Calculated properties

Compound & Theory & Highest polar longitudinal frequency [cm-1] & observed \\
\hline
zinc blende GaN & r2SCAN meta-GGA & 734 & zone-centre LO phonon 743 cm⁻¹ (3C, zero-pressure value of linear fit, Raman under pressure) \\